Calculated properties

We ran DFT (PBE) on MnPtSe2 (P-3m1) and found that its volume is 19 Å³ per atom. When Fe6PtPd5 (P4/mmm) is calculated with EAM (force field) (remark: without LO-TO splitting), the top optical phonon is 242 cm⁻¹. We ran SevenNet-0 (machine-learned potential) on NbZrTi2O8 (I-4m2) and found that its elastic constant C44 is 14.19 GPa. When Bi2Te3-type indium(III) telluride (R-3m) (biaxially strained by +1.2% in the (0001) plane) is calculated with DFT (LDA), the calculated band gap is 0.0 eV. As measured, unstrained In2Te3 (F-43m) has a band gap of 1.2 eV. When TaP (I41md) (on the lattice of TaAs) is calculated with DFT (PBE), the elastic constant C44 is 92.73 GPa, the Poisson's ratio (Hill average) is 0.206, the longitudinal speed of sound in a polycrystal is 5.001 km/s, the transverse speed of sound in a polycrystal is 3.044 km/s and the elastic Debye temperature is 384.6 K. When Co5BiO12 (C2/m) is calculated with PBE+D3(BJ), the mean distance from the Bi site to its 6 nearest neighbours is 2.148 Å. When NdRh3C (Pm-3m) (-1.5% biaxial strain in the (001) plane) is calculated with revPBE (remark: doubtful), the density of states within about 0.2 eV of the Fermi level is 0.182 states/eV per atom. When Sc2CoMoO6 (C2/m) is calculated with optB88-vdW, the net moment is 0.3 μB per atom.